Computed values

Task: estimate the DFT-HSE06 result for La2Pt2O5 in #84.
Answer: calculated band gap 3.2 eV

Task: estimate the r2SCAN+rVV10 result for C36H38N4O2 in C2.
Answer: N 2p electron count per atom (filled states) 3.7 and occupied N 2p band centre relative to the VBM -4.89 eV

Q: What does DFT-r2SCAN give for La2PtAl6Ge4 in R-3m?
A: The DOS(E_F) is 0.23 per eV per atom.

Task: estimate the DFT-r2SCAN result for Pb2Mg(BO3)2 in #12.
Answer: m_e* (DOS) 0.52 m₀, conduction band effective density of states N_c at room temperature 9.5e+18 cm^-3, E_CB2 − E_CB1 1.35 eV, hole mass 0.97 m₀, density of states effective mass of holes 1.8 m₀ and N_v at room temperature 6e+19 cm^-3

Q: What does DFT-r2SCAN give for MgPd5Au2 in Pbam?
A: The Mg-site V_zz is 0.22 ×10²¹ V/m², the η_Q(Mg) is 0.58, the magnitude of e²qQ/h at the Mg site is 1.05 MHz and the highest zero-field quadrupole resonance frequency of the Mg nuclei is 0.297 MHz.

Q: What does DFT-r2SCAN give for MgPdZn2Ga in #63?
A: The magnitude of e²qQ/h at the Pd site is 43.1 MHz, the highest zero-field quadrupole resonance frequency of the Pd nuclei is 12.8 MHz, the Zn-site V_zz is 5.63 ×10²¹ V/m², the η_Q(Zn) is 0.19, the magnitude of e²qQ/h at the Zn site is 16.6 MHz and the highest zero-field quadrupole resonance frequency of the Zn nuclei is 4.95 MHz.

Q: What does DFT-r2SCAN give for Au4InGe in #12?
A: The interband part of Im ε(ω) at a photon energy of 3 eV is 10 and the interband part of Im ε(ω) at a photon energy of 5 eV is 5.0.

Task: estimate the DFT-r2SCAN result for NiRuSi2 in #4.
Answer: mean Ni Bader volume 11.0 Å3, mean Ru Bader volume 15.7 Å3 and mean Si Bader volume 10.6 Å3

Q: What does r2SCAN+U give for Ce4IrBr5 in #12?
A: The plasma frequency is 0.68 eV, the rms electron group velocity at E_F is 2.24 ×10⁵ m/s, the resistivity–mean free path product (ρλ) is 268 ×10⁻¹⁶ Ω m², the ħω_p,min is 0.16 eV, the largest principal value of ω_p is 1.13 eV and the product of resistivity and electron mean free path along the most favourable axis is 101 ×10⁻¹⁶ Ω m².

Q: What does DFT-r2SCAN give for Zr3PdO in #63?
A: The hyperbolic bandwidth is 0.00 eV and the mean interband ε″ (800–2500 nm) is 32.

Q: What does r2SCAN with spin–orbit coupling give for TaF5 in C2/m?
A: The spin-orbit-induced spin splitting in the valence band is 0.00 meV, the valence-band spin-splitting coefficient α is 0.00 eV Å, the spin-splitting energy ΔE (CB) is 0.00 meV and the spin-splitting parameter α of the conduction band is 0.00 eV Å.

Task: estimate the r2SCAN with spin–orbit coupling result for CsBe2ScF8 in #148.
Answer: r2SCAN gap with SOC 6.66 eV